DFT results

In2Al4P3As3 (P3m1, #156); mBEEF; calculated lowest direct band-gap energy E_dir 2.104 eV
YZn2Ge (P4/mmm, #123); LDA; E_f -0.5 eV per atom
LaSi3 (Pmmn, #59); PBEsol; lowest optical-branch frequency at the BZ center (negative for an imaginary mode) 87.54 cm⁻¹
Al4As3Sb (P3m1, #156); PBEsol; conduction-band effective mass 0.14 mₑ